{"formula": "CuSiO3", "sg": "R-3", "xc": "DFT (r2SCAN)", "remark": "without LO-TO splitting", "highest zone-center phonon frequency [cm-1]": 763}
{"formula": "ilmenite-type NaNbO3", "sg": "R-3", "case": "+2% biaxial strain in the (0001) plane", "xc": "DFT (PBEsol)", "remark": "without LO-TO splitting", "highest zone-center phonon frequency [cm-1]": 760}
{"formula": "Ta2NiAl3", "sg": "R-3m, rhombohedral", "xc": "EAM (force field)", "remark": "doubtful: it relaxed to a cell whose proportions differ from the given one's by over 8%; without LO-TO splitting", "highest zone-center phonon frequency [cm-1]": 452}
{"formula": "ordered Mg0.75Zn0.25O", "sg": "P-6m2, hexagonal", "case": "under an applied pressure of 3 GPa", "xc": "DFT (PBEsol)", "remark": "without LO-TO splitting", "highest zone-center phonon frequency [cm-1]": 584}